Calculated properties

[HSE] LaPdCuZn (R3m): average DOS within approximately ±0.4 eV of the Fermi level = 0.496 states/eV per atom
[SCAN] tetragonal Sr2SnSb2 (P4/mbm, #127), H_i^0, 30-atom supercell: average DOS within approximately ±0.4 eV of the Fermi level = 0.456 states/eV per atom
[optB86b-vdW] rhombohedral Pt2PdSi4 (R-3m, #166), Ir_Pt, 1 of 8 replaced: average DOS within approximately ±0.4 eV of the Fermi level = 0.333 states/eV per atom
[r2SCAN+SOC] Hf3Zr2CN4 (I4mm), P substituting for C, 1 in 5: average DOS within approximately ±0.4 eV of the Fermi level = 0.271 states/eV per atom
[GGA-PBEsol] NiHfP2 (P4/nmm), neutral C interstitial, 32-atom cell (remark: doubtful: the average over energy may be far from the value at the Fermi level itself, and can even change the other way): average DOS within approximately ±0.4 eV of the Fermi level = 0.403 states/eV per atom
[r²SCAN] hexagonal La2Cu3Al (P6_3/mmc, #194): average DOS within approximately ±0.4 eV of the Fermi level = 0.466 states/eV per atom
[r2SCAN+SOC] orthorhombic Ta2Ru5As (Pbam, #55): average DOS within approximately ±0.4 eV of the Fermi level = 0.456 states/eV per atom
[r²SCAN] NbMoIr3Co3 (Amm2): average DOS within approximately ±0.4 eV of the Fermi level = 0.775 states/eV per atom, spin polarization near the Fermi level = -29.97 %, maximum spin magnetic moment on a single atom = 1.473 Bohr magnetons, excess enthalpy over a mechanical mixture of P-6m2 Mo2Ir3Co3 and P-6m2 Nb2Ir3Co3 = 4.977 meV/atom
[HSE] tetragonal SrMgAlSn2 (I-4m2, #119): average DOS within approximately ±0.4 eV of the Fermi level = 0.296 states/eV per atom
[HSE] marcasite-type ruthenium dinitride, F_N, 1 of 16 replaced: average DOS within approximately ±0.4 eV of the Fermi level = 0.188 states/eV per atom
[r2SCAN+rVV10] tetragonal ThSiSe (I4/mmm, #139), In_Si, 1 of 10 replaced (remark: doubtful): average DOS within approximately ±0.4 eV of the Fermi level = 0.253 states/eV per atom
[r2SCAN+SOC] hexagonal MgZr4InC2 (P-6m2, #187), Mg_Zr^0 (site 2 of 2), 32-atom supercell: average DOS within approximately ±0.4 eV of the Fermi level = 0.488 states/eV per atom